According to r2SCAN shifted to the HSE06 gap, the rubidium copper oxide Rb7Cu3O8 (P1) has a static index of refraction (electronic only) of 1.92, a high-frequency dielectric constant of 3.68, a 589 nm refractive index of 2.07, a long-wavelength birefringence of 0.461, an optical anisotropy Δn (589 nm) of 0.710 and a direct absorption onset at α = 1 μm⁻¹ of 2.67 eV. At the r2SCAN shifted to the HSE06 gap level, Tl4PbU3O12 (Im-3m) shows a static index of refraction (electronic only) of 2.29, a high-frequency dielectric constant of 5.26, a 589 nm refractive index of 2.38, an Abbe number of 19, a direct absorption onset at α = 1 μm⁻¹ of 3.79 eV and a calculated E_onset − Eg of 0.58 eV. According to r2SCAN+rVV10, the thallium protactinium chloride Tl6PaCl12 (R-3) has a bare plasma frequency ωpl of 0.62 eV, a root-mean-square Fermi velocity of 0.87 ×10⁵ m/s, a bulk resistivity × electron mean free path of 120 ×10⁻¹⁶ Ω m², a minimum plasma frequency of 0.20 eV, a Drude plasma energy (maximum over directions) of 0.74 eV and a figure of merit ρλ along the optimal transport axis of 84.3 ×10⁻¹⁶ Ω m². At the r2SCAN+U shifted to the HSE06 gap level, CaMoP2O8 (C2/m) shows a real part of the refractive index for E ∥ b at 589 nm of 1.83, a n (λ = 589 nm, E at 13° to c) of 1.85 and a refractive index at 589 nm in a direction 15° from the a axis of 2.02.